First-principles data

Task: estimate the r2SCAN + spin-orbit coupling result for electrons in La3NS3 (Pnma).
Answer: Seebeck coefficient at 900 K and a carrier concentration of 1e+18 cm⁻³ -579 μV/K, Seebeck coefficient at 900 K and a carrier concentration of 1e+19 cm⁻³ -382 μV/K, Seebeck coefficient at 900 K and a carrier concentration of 1e+20 cm⁻³ -192 μV/K and Seebeck coefficient at 900 K and a carrier concentration of 1e+21 cm⁻³ -47 μV/K

Q: What does HSE06 + spin-orbit coupling give for electrons in lanthanum dioxymonocyanamide (P-3m1)?
A: The Seebeck coefficient at 900 K and a carrier concentration of 1e+18 cm⁻³ is -759 μV/K, the Seebeck coefficient at 900 K and a carrier concentration of 1e+19 cm⁻³ is -560 μV/K, the Seebeck coefficient at 900 K and a carrier concentration of 1e+20 cm⁻³ is -363 μV/K and the Seebeck coefficient at 900 K and a carrier concentration of 1e+21 cm⁻³ is -169 μV/K.

Q: What does r2SCAN + spin-orbit coupling give for holes in yttrium trifluoride (P-3c1)?
A: The Seebeck coefficient at 900 K and a carrier concentration of 1e+18 cm⁻³ is 824 μV/K, the Seebeck coefficient at 900 K and a carrier concentration of 1e+19 cm⁻³ is 626 μV/K, the Seebeck coefficient at 900 K and a carrier concentration of 1e+20 cm⁻³ is 428 μV/K and the Seebeck coefficient at 900 K and a carrier concentration of 1e+21 cm⁻³ is 235 μV/K.

Q: What does r2SCAN + spin-orbit coupling give for holes in AgBi3O2(PO4)2 (P1)?
A: The Seebeck coefficient at 900 K and a carrier concentration of 1e+18 cm⁻³ is 766 μV/K, the Seebeck coefficient at 900 K and a carrier concentration of 1e+19 cm⁻³ is 567 μV/K, the Seebeck coefficient at 900 K and a carrier concentration of 1e+20 cm⁻³ is 369 μV/K and the Seebeck coefficient at 900 K and a carrier concentration of 1e+21 cm⁻³ is 166 μV/K.

Q: What does r2SCAN + spin-orbit coupling give for electrons in AuSb2S2 (P21/m) (remark: The undoped crystal's own electrons and holes change the coefficient by 10 μV/K or more up to 10²⁰ per cm³ at 300 K, up to 10²¹ at 600 K and up to 10²¹ at 900 K, and the second set's often at heavier doping and lower temperature too. Those values, of which some even have their sign reversed, hang on the overlap, and on giving electrons and holes the same relaxation time. r2SCAN can close a real gap. HSE06 gives these bands no gap)?
A: The Seebeck coefficient at 900 K and a carrier concentration of 1e+18 cm⁻³ is 6 μV/K, the Seebeck coefficient at 900 K and a carrier concentration of 1e+19 cm⁻³ is 6 μV/K, the Seebeck coefficient at 900 K and a carrier concentration of 1e+20 cm⁻³ is 6 μV/K and the Seebeck coefficient at 900 K and a carrier concentration of 1e+21 cm⁻³ is 4 μV/K.

Q: What does r2SCAN + spin-orbit coupling give for electrons in Sr2La2MgTi3O12 (P1)?
A: The Seebeck coefficient at 900 K and a carrier concentration of 1e+18 cm⁻³ is -660 μV/K, the Seebeck coefficient at 900 K and a carrier concentration of 1e+19 cm⁻³ is -462 μV/K, the Seebeck coefficient at 900 K and a carrier concentration of 1e+20 cm⁻³ is -264 μV/K and the Seebeck coefficient at 900 K and a carrier concentration of 1e+21 cm⁻³ is -80 μV/K.

Q: What does r2SCAN + spin-orbit coupling give for electrons in CdZn4Se5 (R3m)?
A: The Seebeck coefficient at 900 K and a carrier concentration of 1e+18 cm⁻³ is -372 μV/K, the Seebeck coefficient at 900 K and a carrier concentration of 1e+19 cm⁻³ is -188 μV/K and the Seebeck coefficient at 900 K and a carrier concentration of 1e+20 cm⁻³ is -61 μV/K.

Q: What does HSE06 + spin-orbit coupling give for electrons in PtSnS4 (P2/m)?
A: The Seebeck coefficient at 900 K and a carrier concentration of 1e+18 cm⁻³ is -745 μV/K, the Seebeck coefficient at 900 K and a carrier concentration of 1e+19 cm⁻³ is -547 μV/K, the Seebeck coefficient at 900 K and a carrier concentration of 1e+20 cm⁻³ is -351 μV/K and the Seebeck coefficient at 900 K and a carrier concentration of 1e+21 cm⁻³ is -169 μV/K.

Q: What does r2SCAN + spin-orbit coupling give for holes in Ca2GaGeN (P21/m) (remark: The undoped crystal's own electrons and holes change the coefficient by 10 μV/K or more up to 10¹⁹ per cm³ at 300 K, up to 10¹⁹ at 600 K and up to 10²⁰ at 900 K, and the second set's often at heavier doping and lower temperature too. Those values hang on the gap, and on giving electrons and holes the same relaxation time. r2SCAN usually makes a gap too narrow. HSE06 gives these bands a gap of 0.42 eV)?
A: The Seebeck coefficient at 900 K and a carrier concentration of 1e+18 cm⁻³ is 90 μV/K, the Seebeck coefficient at 900 K and a carrier concentration of 1e+19 cm⁻³ is 100 μV/K and the Seebeck coefficient at 900 K and a carrier concentration of 1e+20 cm⁻³ is 141 μV/K.

Task: estimate the HSE06 + spin-orbit coupling result for electrons in lanthanum vanadate (P21/c).
Answer: Seebeck coefficient at 900 K and a carrier concentration of 1e+18 cm⁻³ -839 μV/K, Seebeck coefficient at 900 K and a carrier concentration of 1e+19 cm⁻³ -641 μV/K, Seebeck coefficient at 900 K and a carrier concentration of 1e+20 cm⁻³ -442 μV/K and Seebeck coefficient at 900 K and a carrier concentration of 1e+21 cm⁻³ -244 μV/K

Q: What does HSE06 + spin-orbit coupling give for holes in K3VO3S (P21/m) (remark: The holes are so heavy that they may hop rather than move in bands, which the calculation assumes)?
A: The Seebeck coefficient at 900 K and a carrier concentration of 1e+18 cm⁻³ is 812 μV/K, the Seebeck coefficient at 900 K and a carrier concentration of 1e+19 cm⁻³ is 613 μV/K, the Seebeck coefficient at 900 K and a carrier concentration of 1e+20 cm⁻³ is 414 μV/K and the Seebeck coefficient at 900 K and a carrier concentration of 1e+21 cm⁻³ is 213 μV/K.

Task: estimate the HSE06 + spin-orbit coupling result for electrons in rhombohedral scandium trifluoride (R-3c).
Answer: Seebeck coefficient at 900 K and a carrier concentration of 1e+18 cm⁻³ -851 μV/K, Seebeck coefficient at 900 K and a carrier concentration of 1e+19 cm⁻³ -653 μV/K, Seebeck coefficient at 900 K and a carrier concentration of 1e+20 cm⁻³ -454 μV/K and Seebeck coefficient at 900 K and a carrier concentration of 1e+21 cm⁻³ -256 μV/K

Q: What does HSE06 + spin-orbit coupling give for electrons in ThGa2 (I41/amd)?
A: The Seebeck coefficient at 900 K and a carrier concentration of 1e+18 cm⁻³ is 2 μV/K, the Seebeck coefficient at 900 K and a carrier concentration of 1e+19 cm⁻³ is -2 μV/K, the Seebeck coefficient at 900 K and a carrier concentration of 1e+20 cm⁻³ is -38 μV/K and the Seebeck coefficient at 900 K and a carrier concentration of 1e+21 cm⁻³ is -116 μV/K.

Q: What does r2SCAN + spin-orbit coupling give for holes in MgGe2O5 (C2/c)?
A: The Seebeck coefficient at 900 K and a carrier concentration of 1e+18 cm⁻³ is 826 μV/K, the Seebeck coefficient at 900 K and a carrier concentration of 1e+19 cm⁻³ is 628 μV/K, the Seebeck coefficient at 900 K and a carrier concentration of 1e+20 cm⁻³ is 430 μV/K and the Seebeck coefficient at 900 K and a carrier concentration of 1e+21 cm⁻³ is 233 μV/K.

Task: estimate the r2SCAN + spin-orbit coupling result for electrons in BaCa3Si10O6N12 (P1).
Answer: Seebeck coefficient at 900 K and a carrier concentration of 1e+18 cm⁻³ -617 μV/K, Seebeck coefficient at 900 K and a carrier concentration of 1e+19 cm⁻³ -419 μV/K, Seebeck coefficient at 900 K and a carrier concentration of 1e+20 cm⁻³ -222 μV/K and Seebeck coefficient at 900 K and a carrier concentration of 1e+21 cm⁻³ -52 μV/K

Task: estimate the r2SCAN + spin-orbit coupling result for electrons in silver tetrachloroaurate (C2/c) (remark: The undoped crystal's own electrons and holes change the coefficient by 10 μV/K or more up to 10¹⁸ per cm³ at 600 K and up to 10¹⁹ at 900 K, and the second set's often at heavier doping and lower temperature too. Those values hang on the gap, and on giving electrons and holes the same relaxation time. r2SCAN usually makes a gap too narrow. HSE06 gives these bands a gap of 1.83 eV).
Answer: Seebeck coefficient at 900 K and a carrier concentration of 1e+18 cm⁻³ -248 μV/K, Seebeck coefficient at 900 K and a carrier concentration of 1e+19 cm⁻³ -401 μV/K, Seebeck coefficient at 900 K and a carrier concentration of 1e+20 cm⁻³ -287 μV/K and Seebeck coefficient at 900 K and a carrier concentration of 1e+21 cm⁻³ -111 μV/K